[HSE03] CrHfCN (P3m1), neutral Hf vacancy (V_Hf) (next to 3 C and 3 N), 48-atom supercell: total spin magnetic moment of the cell = 30.82 Bohr magnetons, highest spin magnetic moment among all atomic sites = 2.645 Bohr magnetons
[TASK] molybdenum trioxide-II (P21/m), Zn incorporated on the Mo sublattice (Zn_Mo), dopant: Zn, 25%: total spin magnetic moment of the cell = 4 Bohr magnetons, highest spin magnetic moment among all atomic sites = 1.539 Bohr magnetons